Simulation summary

* silanol-terminated SiO2(101) in the α-cristobalite structure, αOH = 4.9 OH/nm² (single silanols only), reaction O-H* + GaMe3 → O-GaMe2* + CH4 (first ligand exchange), 1.63 nm² cell: transition-state theory on rev-vdW-DF2//r2SCAN+rVV10 (remark: r2SCAN+rVV10 missed its lab check on barriers) log10 of the rate constant of crossing the barrier in s⁻¹ (from the adsorbed state, 300 °C) 8.1, log10 of the rate constant of crossing the barrier in s⁻¹ (from the adsorbed state, 400 °C) 8.8
* 4H-SiC(0001) with 1 ML of OH (one atop each surface Si), reaction O-H* + MoO2Cl2 → O-MoO2Cl* + HCl, 0.98 nm² cell: r2SCAN+rVV10 (remark: on the hexagonally stacked one of this polytype's two terraces) length of the new Mo-O bond in the product 1.91 Å
* tetragonal HfSiO4 [I41/amd, #141], aluminum replacing silicon, net spin 2 μB at charge +1 and 1 μB at charge 0: HISS + one-dimensional multiphonon theory with HSE06 coupling (remark: the same atoms are lower as another defect; from an extrapolated curve; near or past the s-wave limit, so it only shows fast capture; such values missed their lab check badly, and real capture can be far faster) direct multiphonon capture cross-section at 300 K (hole capture at charge 0) 1.9e-15 cm²
* Al(CH3CH(CH2)CH3)2(N(CH3)2) adsorbed on Al-terminated γ-TiAl(110): rev-vdW-DF2 (remark: this method missed its lab check) adsorption energy (negative if bound) -1.87 eV, formation energy (against Al(s), CH4(g), NH3(g) and H2(g)) 4.86 eV
* a-Ga-Zn-O (cation ratio Ga:Zn = 5:1), Ga atom (bonded to 5 O at 1.84 to 2.08 Å), defect-free, quenched sample 2: r²SCAN (remark: such values missed their lab check; a learned potential made the glass) quadrupole coupling C_Q of ⁷¹Ga -24.2 MHz, field-gradient asymmetry η 0.26
* NiCl2⁻ formation by DEA to NiCl2·THF with loss of THF in the gas phase, thf: tetrahydrofuran: PBE0-D3(BJ)//ωB97X-D3(BJ) (remark: not checked against measurements) thermochemical threshold energy at 0 K -1.83 eV
* MoO2Cl2 + SiH2I2 → MoO2ClI + SiH2ClI (gas-phase ligand exchange): transition-state theory with Eckart tunneling on ωB97M-V//ωB97X-D3(BJ) (remark: not checked against measurements) log10 of the rate constant in cm³ molecule⁻¹ s⁻¹ (100 °C, high-pressure limit) -28.9, log10 of the rate constant in cm³ molecule⁻¹ s⁻¹ (200 °C, high-pressure limit) -26.0, log10 of the rate constant in cm³ molecule⁻¹ s⁻¹ (300 °C, high-pressure limit) -24.1, log10 of the rate constant in cm³ molecule⁻¹ s⁻¹ (400 °C, high-pressure limit) -22.8
* baddeleyite-type HfO2, iron replacing hafnium, charge +1, spin 5/2, about C1 symmetry, nucleus: O with 1 Fe at 1.98 Å and 3 Hf at 2.18 to 2.46 Å, 1.98 Å from the atom with the most spin: DD-PBE0 on HSE06 geometries isotropic ¹⁷O hyperfine coupling a -3.95 MHz, axial ¹⁷O hyperfine coupling b (A∥ = a + 2b) 1.54 MHz, quadrupole coupling eQVzz/h of ¹⁷O -4.22 MHz, net spin on the atom (in its Voronoi cell) 0.024 electrons